Computed values

[DFT-r2SCAN] tetragonal intermetallic WPtAu (I4mm, No. 107): heat of formation = 0.01 eV/atom